ZnTiO3 in Cmc2_1, no. 36; r2SCAN meta-GGA; reciprocal of the direction-averaged inverse hole effective mass 1.838 m_e; ΔE relative to R-3 60.70 meV atom⁻¹
Na3GaI4 in I4/mmm, no. 139; HLE16; reciprocal of the direction-averaged inverse hole effective mass 0.478 m_e
ZnGa6SnN8 in P-42m, no. 111; DFT (PBEsol) (remark: doubtful); reciprocal of the direction-averaged inverse hole effective mass 0.298 m_e
AuCu2VSe4 in P-42m, no. 111; TM; reciprocal of the direction-averaged inverse hole effective mass 0.491 m_e
ZnHfN2 in I4_1/amd, no. 141; MVS; reciprocal of the direction-averaged inverse hole effective mass 0.583 m_e
BiSO in I4/mmm, no. 139; BEEF-vdW; reciprocal of the direction-averaged inverse hole effective mass 0.339 m_e
Hg3ZnS4 in R3m; r2SCAN meta-GGA (remark: doubtful: the gap is so narrow that the bands may be inverted); reciprocal of the direction-averaged inverse hole effective mass 0.087 m_e
YSc2InN4 in I4/mmm, no. 139; rSCAN (remark: doubtful); reciprocal of the direction-averaged inverse hole effective mass 0.539 m_e
Rb2CaSnO4 in P2/m, no. 10; r2SCAN meta-GGA (remark: doubtful); reciprocal of the direction-averaged inverse hole effective mass 1.378 m_e
CaTlInBr2Cl2 in Cm; DFT (PBEsol); reciprocal of the direction-averaged inverse hole effective mass 1.409 m_e; highest phonon frequency at q = 0 for the cell used in the calculation 231.1 1/cm; enthalpy of mixing ΔH_mix from the Cm end members CaTlInBr4 and CaTlInCl4 2.757 meV atom⁻¹
ordered Mg0.5Cd0.5O in C2/c, no. 15; PBEsol+D3(BJ) (remark: doubtful); reciprocal of the direction-averaged inverse hole effective mass 1.630 m_e
ordered CrSe1.25S0.75 in Cm, no. 8; rVV10; reciprocal of the direction-averaged inverse hole effective mass 2.038 m_e; modulus of rigidity (Hill average) 21.04 GPa; E_Hill 55.07 GPa; highest phonon frequency at q = 0 for the cell used in the calculation 442.8 1/cm; enthalpy of mixing ΔH_mix from the P63/mmc end members CrS2 and CrSe2 0.144 meV atom⁻¹; Poisson's ratio (Hill) 0.309
Y2ScInN4 in Cmmm, no. 65; HLE17; reciprocal of the direction-averaged inverse hole effective mass 0.457 m_e
FrCsRb2Pt2H4 in Amm2, no. 38; DFT (PBEsol); reciprocal of the direction-averaged inverse hole effective mass 0.903 m_e; modulus of rigidity (Hill average) 6.63 GPa; E_Hill 17.53 GPa; highest phonon frequency at q = 0 for the cell used in the calculation 1976 1/cm; enthalpy of mixing ΔH_mix from the Amm2 end members Fr3CsPt2H4 and CsRb3Pt2H4 3.002 meV atom⁻¹; Poisson's ratio (Hill) 0.322
Cs3Ga3Sb2AsH3 in R3, no. 146; LAK (remark: doubtful); reciprocal of the direction-averaged inverse hole effective mass 0.151 m_e
RbNa2As in Fm-3m, no. 225; AM05; reciprocal of the direction-averaged inverse hole effective mass 0.147 m_e; modulus of rigidity (Hill average) 9.36 GPa; E_Hill 24.26 GPa; stiffness matrix element C11 36.40 GPa; stiffness matrix element C12 11.64 GPa
ordered Li0.5Na0.5Cl in I-42d, no. 122; TASK; reciprocal of the direction-averaged inverse hole effective mass 2.344 m_e
BaSrCaS3 in C2/m, no. 12; HSE06 hybrid DFT; reciprocal of the direction-averaged inverse hole effective mass 0.548 m_e; enthalpy of mixing ΔH_mix from the P-3m1 end members Ba2CaS3 and Sr2CaS3 13.80 meV atom⁻¹
GaAl3InBAs6 in Cm, no. 8; DFT (PBEsol) (remark: doubtful: the gap is so narrow that the bands may be inverted); reciprocal of the direction-averaged inverse hole effective mass 0.166 m_e
Sr2BaBN3 in P4/mmm, no. 123; HLE17 (remark: doubtful); reciprocal of the direction-averaged inverse hole effective mass 0.924 m_e
CdIn4Sb4Se in R3m, no. 160; HSE06 hybrid DFT (remark: doubtful: the gap is so narrow that the bands may be inverted); reciprocal of the direction-averaged inverse hole effective mass 0.057 m_e
NaLiTe in P4/nmm, no. 129; PBEsol+D3(BJ); reciprocal of the direction-averaged inverse hole effective mass 0.442 m_e
Sr4ZnCdAs4 in Cm, no. 8; r2SCAN meta-GGA; reciprocal of the direction-averaged inverse hole effective mass 0.290 m_e
Nb3VS10 in Pm, no. 6; r2SCAN+D3(BJ); reciprocal of the direction-averaged inverse hole effective mass 0.385 m_e; highest phonon frequency at q = 0 for the cell used in the calculation 537.1 1/cm